Calculated properties

PBEsol on HSE06 geometries predicts that S on Si's site in diamond cubic Si (space group Fd-3m) (charge +1, spin 1/2, about Td symmetry, nucleus: Si with 4 Si at 2.35 to 2.36 Å, 3.86 Å from the atom with the most spin, mean of 12 alike) (remark: the isotropic part lacks core polarization) has a ²⁹Si isotropic hyperfine coupling constant of -2.87 MHz and an anisotropic ²⁹Si hyperfine constant b (A∥ = a + 2b) of -0.42 MHz.
PBEsol on HSE06 geometries predicts that Ag on Si's site in 3C-SiC (space group F-43m) (3C polytype, charge 0, spin 3/2, about Td symmetry, nucleus: Si with 4 C at 1.89 Å, 4.36 Å from the atom with the most spin, mean of 6 alike) (remark: the isotropic part lacks core polarization) has a ²⁹Si isotropic hyperfine coupling constant of 0.42 MHz and an anisotropic ²⁹Si hyperfine constant b (A∥ = a + 2b) of -0.10 MHz.